PET-MAD-S 1.6+D3(BJ) (machine-learned potential) gives TeAsCl in P3m1, No. 156 a lowest optical phonon at the zone centre (negative if imaginary) of 83.10 cm⁻¹.